Computed values

Crystal, Space group, Functional, Remark, Formation energy [eV per atom]
Si3GeN4, Pm, PET-OMat-S (machine-learned potential), -, -0.67
LaNi2AsN, Cmcm, SevenNet-l3i5 (machine-learned potential), -, -0.79
intermetallic TaTiWMo, F-43m, DFT-PBEsol, -, -0.07
Tl2PtBr5Cl, I4mm, WC, -, -0.93
GaAl3P3Sb, Cm, optB88-vdW, doubtful: it includes the strain energy of another functional's geometry, -0.47
intermetallic SrScPd2Al, I-4m2, MACE-MPA-0 (machine-learned potential), -, -0.74
magnesium copper indium sulfide MgCu2In2S5, Cm, r2SCAN+D3(BJ), -, -0.88
Na2InAsI6, R3, r2SCAN+D3(BJ), -, -0.95